DFT results

| compound | symmetry | case | method | remark | result |
|---|---|---|---|---|---|
| Hf4SeS | P-6m2 | Cl substituting for S, 1 in 4 | DFT-LDA | - | electronic density of states near the Fermi level (within about 0.4 eV) 0.555 states/eV per atom |
| Hf4ZrC4N | R3m | Sn substituting for Zr, 1 in 4 | HSE06 hybrid DFT | - | electronic density of states near the Fermi level (within about 0.4 eV) 0.117 states/eV per atom |
| TiTaAl4 | I-4m2 | neutral interstitial nitrogen atom (N(i)), 24-atom simulation cell | HISS | - | electronic density of states near the Fermi level (within about 0.4 eV) 0.366 states/eV per atom |
| Sr2CoAuN | P4/mmm | neutral gold on the strontium site (Au(Sr)), 30-atom simulation cell | r2SCAN+rVV10 | - | electronic density of states near the Fermi level (within about 0.4 eV) 0.428 states/eV per atom |
| Mo2Zn9Al3 | P-3m1 | neutral aluminum on the molybdenum site (Al(Mo)), 42-atom simulation cell | GGA-PBEsol | - | electronic density of states near the Fermi level (within about 0.4 eV) 0.261 states/eV per atom |
| CsCl-type RuAl | - | molybdenum-for-ruthenium substitution (Mo(Ru)), 1 of 16 replaced | HSE06 hybrid DFT | - | electronic density of states near the Fermi level (within about 0.4 eV) 0.406 states/eV per atom |
| Mg6Sc11MnSi12 | Amm2 | - | r2SCAN meta-GGA | - | electronic density of states near the Fermi level (within about 0.4 eV) 0.380 states/eV per atom; spin polarization near the Fermi level 7.42 %; largest local spin magnetic moment μ_spin 4.065 Bohr magnetons |
| SnSi8C | Cm | neutral Si vacancy (site 1 of 8), 30-atom cell | GFN1-xTB (tight binding) | - | electronic density of states near the Fermi level (within about 0.4 eV) 0.385 states/eV per atom |
| Cr8Rh | I4/mmm | neutral chromium vacancy (V(Cr)) (8-fold site), 27-atom simulation cell | r2SCAN meta-GGA | - | electronic density of states near the Fermi level (within about 0.4 eV) 0.919 states/eV per atom |
| Ca2Rh4InGa3 | C222 | barium-for-calcium substitution (Ba(Ca)), 1 of 6 replaced | GGA-PBEsol | - | electronic density of states near the Fermi level (within about 0.4 eV) 0.421 states/eV per atom |
| Hf5CN4 | I4/mmm | neutral hafnium vacancy (V(Hf)) (next to 4 C and 2 N), 50-atom simulation cell | GGA-PBEsol | - | electronic density of states near the Fermi level (within about 0.4 eV) 0.245 states/eV per atom |
| Ta2W5 | R-3m | hafnium-for-tungsten substitution (Hf(W)) (next to 4 Ta and 4 W), 1 of 20 replaced | AM05 | - | electronic density of states near the Fermi level (within about 0.4 eV) 0.501 states/eV per atom |
| Ta2Al | I4_1/amd | tungsten-for-tantalum substitution (W(Ta)) (next to 6 Al and 6 Ta), 1 of 16 replaced | r2SCAN meta-GGA | - | electronic density of states near the Fermi level (within about 0.4 eV) 0.485 states/eV per atom |
| LaSc3Co4Ge2Si2 | I4mm | - | GGA-PBEsol | - | electronic density of states near the Fermi level (within about 0.4 eV) 0.871 states/eV per atom; modulus of rigidity (Hill average) 35.63 GPa; Young's modulus E in the Hill approximation 94.57 GPa; maximum phonon frequency at Γ (simulation cell) 381.2 1/cm; ΔH_mix relative to La2Co2GeSi (P4mm) and Sc2Co2GeSi (P4mm) 53.74 meV/atom; VRH Poisson's ratio 0.327 |
| Zr8NO3 | C2/m | neutral interstitial carbon atom (C(i)), 36-atom simulation cell | rMS-RPBEl | - | electronic density of states near the Fermi level (within about 0.4 eV) 0.413 states/eV per atom |
| CaCoNiSi2 | I-4m2 | neutral calcium vacancy (V(Ca)), 25-atom simulation cell | r2SCAN+rVV10 | - | electronic density of states near the Fermi level (within about 0.4 eV) 0.600 states/eV per atom |
| Sr2MgAu3Al4 | P-4m2 | neutral aluminum vacancy (V(Al)) (site 2 of 3), 30-atom simulation cell | r2SCAN+SOC | - | electronic density of states near the Fermi level (within about 0.4 eV) 0.482 states/eV per atom |
| TiClI2 | Ama2 | - | r2SCAN meta-GGA | doubtful: the cell's symmetry or starting geometry may have kept it from a lower structure | electronic density of states near the Fermi level (within about 0.4 eV) 0.463 states/eV per atom; spin polarization near the Fermi level 93.39 %; largest local spin magnetic moment μ_spin 0.886 Bohr magnetons |
| Hf4InN3 | P6_3/mmc | - | r2SCAN+SOC | - | electronic density of states near the Fermi level (within about 0.4 eV) 0.229 states/eV per atom |
| Ba2ZnGa4Ge3 | P-4m2 | neutral zinc on the germanium site (Zn(Ge)) (4-fold site), 30-atom simulation cell | r2SCAN+SOC | - | electronic density of states near the Fermi level (within about 0.4 eV) 0.276 states/eV per atom |
| V5B2P | I4/mcm | neutral phosphorus vacancy (Vac(P)), 32-atom simulation cell | r2SCAN meta-GGA | - | electronic density of states near the Fermi level (within about 0.4 eV) 0.494 states/eV per atom |
| Mg3RhPd2Ga3 | P-62m | copper-for-magnesium substitution (Cu(Mg)), 1 of 9 replaced | AM05 | - | electronic density of states near the Fermi level (within about 0.4 eV) 0.420 states/eV per atom |
| La3RhIn3Si2 | P31m | Sn substituting for In, 1 in 9 | GGA-PBEsol | - | electronic density of states near the Fermi level (within about 0.4 eV) 0.465 states/eV per atom |
| Hf3TiCrN4 | Cm | - | HSE03 | - | electronic density of states near the Fermi level (within about 0.4 eV) 0.313 states/eV per atom; spin polarization near the Fermi level -14.52 %; largest local spin magnetic moment μ_spin 2.545 Bohr magnetons |
| Sc2AuAg3 | P4mm | - | HSE12 | - | electronic density of states near the Fermi level (within about 0.4 eV) 0.283 states/eV per atom |
| Sr3Zn2Sn2 | C2/m | Y substituting for Sr (12-fold site), 1 in 15 | HSE06 hybrid DFT | - | electronic density of states near the Fermi level (within about 0.4 eV) 0.341 states/eV per atom |
| Ti3Pt | Pm-3n | Si substituting for Pt, 1 in 8 | r2SCAN+D3(BJ) | - | electronic density of states near the Fermi level (within about 0.4 eV) 1.086 states/eV per atom |
| Pt3Si | C2/m | Fe substituting for Pt (site 1 of 3), 4.17% Fe | GGA-PBEsol | - | electronic density of states near the Fermi level (within about 0.4 eV) 0.394 states/eV per atom; spin polarization near the Fermi level -17.50 %; net spin magnetization integrated over the cell 2.299 Bohr magnetons; largest local spin magnetic moment μ_spin 2.245 Bohr magnetons |
| YAsTe | P4/nmm | - | r2SCAN meta-GGA | - | electronic density of states near the Fermi level (within about 0.4 eV) 0.312 states/eV per atom |
| A15 Fe | Pm-3n | neutral vacancy (V(Fe)) (12-fold site), 32-atom simulation cell | GGA-PBEsol | - | electronic density of states near the Fermi level (within about 0.4 eV) 1.345 states/eV per atom; spin polarization near the Fermi level 31.17 %; net spin magnetization integrated over the cell 65.14 Bohr magnetons; largest local spin magnetic moment μ_spin 2.223 Bohr magnetons |
| Ca2Au2PSb | P3m1 | neutral calcium vacancy (V(Ca)) (site 2 of 2), 24-atom simulation cell | r2SCAN+SOC | doubtful | electronic density of states near the Fermi level (within about 0.4 eV) 0.272 states/eV per atom |
| Hf4SnC2As | P-6m2 | neutral carbon vacancy (V(C)), 32-atom simulation cell | GGA-PBEsol | - | electronic density of states near the Fermi level (within about 0.4 eV) 0.369 states/eV per atom |